With r2SCAN on HSE06 geometries, we obtain for a phosphorus-on-nitrogen substitution neighboring an iron-on-gallium substitution (PN–FeGa) in hexagonal gallium nitride (charge 0, spin 5/2, about C3v symmetry, nucleus: N with 3 Ga at 1.94 Å and 1 Fe at 1.95 Å, 1.95 Å from the atom with the most spin, mean of 3 alike) (remark: in a test radical the isotropic part was over 25% off the all-electron value) an isotropic ¹⁴N hyperfine coupling a of 5.49 MHz and an axial ¹⁴N hyperfine coupling b (A∥ = a + 2b) of 0.94 MHz.
With DD-PBE0 on HSE06 geometries, we obtain for a boron vacancy defect neighboring a silicon-on-boron substitution (VB–SiB) in h-boron nitride (at the measured lattice, charge -3, spin 1/2, about C1 symmetry, nucleus: N with 3 B at 1.44 to 1.47 Å, 3.27 Å from the atom with the most spin) an isotropic ¹⁴N hyperfine coupling a of 6.16 MHz, an axial ¹⁴N hyperfine coupling b (A∥ = a + 2b) of 1.30 MHz, a quadrupole coupling eQVzz/h of ¹⁴N of -0.19 MHz and a net spin on the atom (in its Voronoi cell) of 0.032 electrons.
Calculations on an yttrium-on-aluminum substitution neighboring a calcium-on-aluminum substitution (YAl–CaAl) in wurtzite aluminum nitride (space group P6$_3$mc) (charge +1, spin 1, about Cs symmetry, nucleus: N with 4 Al at 1.86 to 1.90 Å, 2.79 Å from the atom with the most spin, mean of 2 alike) with DD-PBE0 on HSE06 geometries yield an isotropic ¹⁴N hyperfine coupling a of 1.85 MHz, an axial ¹⁴N hyperfine coupling b (A∥ = a + 2b) of 1.66 MHz and a net spin on the atom (in its Voronoi cell) of 0.058 electrons.